DFT results

* Sr4RhGe (space group C2/c, monoclinic): r2SCAN ħω_p 1.38 eV, root-mean-square Fermi velocity 3.00 ×10⁵ m/s, ρ·λ 88.4 ×10⁻¹⁶ Ω m², minimum plasma energy ħω_p 0.78 eV, largest principal plasma frequency 1.91 eV, resistivity scaling figure of merit ρλ for the best axis 55.0 ×10⁻¹⁶ Ω m²
* LiP (space group P21/c, monoclinic): HSE06 with spin–orbit coupling intrinsic Seebeck coefficient along the direction of highest electrical conductivity at 900 K -48 uV/K